1. β-Si3N4, substitutional Mn impurity at the Si site, charge +1, spin 1, about Cs symmetry, nucleus: Si with 4 N at 1.72 to 1.78 Å, 3.02 Å from the atom with the most spin: DD-PBE0 on HSE06 geometries net spin on the atom (in its Voronoi cell) 0.006 electrons
2. gaseous GaCl2(OiPr), name: dichloro(isopropoxo)gallium: ωB97X-D3(BJ) shortest Ga-Cl distance (center to ligand) 2.109 Å, longest Ga-Cl distance (center to ligand) 2.121 Å, Ga-O distance 1.758 Å, Cl-Ga-Cl angle 120 degrees, smallest Cl-Ga-O angle 120 degrees, largest Cl-Ga-O angle 121 degrees
3. MoO2(C2H2O3)(OH)(H2O)⁻ (aq), octahedral, singlet, ligand bound by 1 alcohol O and 1 carboxyl O; ligand, in any protonation state: glycolate: ωB97M-V/SMD//B3LYP-D4 with 12 explicit outer waters total intrinsic atomic orbital charge on the outer waters -0.15 e
4. gaseous Ti(OMe)4(OH2), name: aquatetramethoxotitanium: ωB97X-D3(BJ) shortest Ti-O distance (center to ligand) 1.792 Å, longest Ti-O distance (center to ligand) 2.397 Å, smallest O-Ti-O angle 75 degrees, largest O-Ti-O angle 174 degrees
5. amorphous InGaZnO4 with 6.9×10¹⁴ OH/cm², reaction Mo(CO)6 → Mo(CO)5* + CO, 1.16 nm² periodic slab model: r2SCAN+rVV10 (remark: this method missed its lab check on barriers; one patch of a glass that a learned potential made; the slab has a lower form) activation barrier (from the adsorbed state) 1.05 eV, transition-state energy (relative to the separated reactants) 0.30 eV
6. (OH + H)/Ge(100)-(2×1) with one pair on every dimer and all pairs oriented alike along the row, band of the rock of CH3 bonded to Si (mixed with the antisymmetric Si-C stretch of CH3 bonded to Si; the 3rd highest in wavenumber of 3 such; 3 modes per cell) at the reacting site after the step O-H* + SiMe3(NMe2) → O-SiMe3* + HNMe2, slab model with a cell area of 1.3 nm²: r2SCAN+rVV10 (remark: the product may have lower forms) share of the named motion in the band 69 %
7. magnesium oxide (MgO), substitutional As impurity at the Mg site, in the q = +3 charge state: r2SCAN displacement of As from the lattice site 0.00 Å
8. P42/nmc tetragonal HfO2, Ca on 6.25% of cation sites, compensating O vacancies on 3.12% of O sites, polar-phase (001) in-plane lattice, ε∥ = 0%, this phase in its lowest-energy epitaxial orientation, single quasirandom Hf30Ca2O62 supercell: PBEsol (remark: the same calculation in r2SCAN+rVV10 missed its lab check; the tetragonal cell is distorted, and is tetragonal only on average) mean static permittivity (at fixed strain) 27.4, static permittivity normal to the film (at fixed strain, with its fourfold axis in the film's plane) 28.6, lowest principal static permittivity (at fixed strain) 23.9, middle principal static permittivity (at fixed strain) 28.2, highest principal static permittivity (at fixed strain) 30.2
9. NiCp2 adsorbed on bare CoSi2(111), ending in a Si-Co-Si trilayer, 0.91 intact molecules per nm²: r2SCAN+rVV10 (remark: partly dissociated, with a bond stretched by over 18%) net Bader charge on the adsorbate -0.45 e, work function change on adsorption -1.42 eV, magnitude of the adsorbate's Hirshfeld spin moment 0.00 μB
10. β-Ga2O3 (space group C2/m) doped with 1.6×10²¹ cm⁻³ Zr (4.17% substitution on the Ga sublattice), periodic array of neutral dopants, site beside 6 O, at the undoped r2SCAN lattice, site symmetry m: r2SCAN (remark: the same calculation in HSE06 missed its lab check) change from spin-orbit coupling in the optical effective mass (undoped host with as many electrons in rigid bands) 0.0 %
11. C2H2(a) → CHC(a) + H(a) on the Mo(110) surface with a preadsorbed oxygen density of 10.7 atoms/nm², periodic surface cell of 1.12 square nanometres: harmonic transition-state theory on optB88-vdW//rev-vdW-DF2 (remark: the same calculation in rev-vdW-DF2 missed its lab check on clean surfaces' barriers; the layer rearranges into a lower form than its reference; the layer has a lower arrangement that the search missed; the layer rearranges into a higher form than its reference, and a lower one may exist) log10 of the backward rate constant in s⁻¹ (300 °C, per site at unit coverages) 4.9
12. Al-terminated θ-CuAl2(110) with 8.0 N atoms per nm², deposited at random and annealed, mean of 2 samples, cut with its top layer 1.35 Å above the next (Al) layer, termination variant 1, 163 Å² surface cell: r2SCAN mean Al-N bond length between added atoms and the substrate 1.89 Å, mean Cu-N bond length between added atoms and the substrate 2.20 Å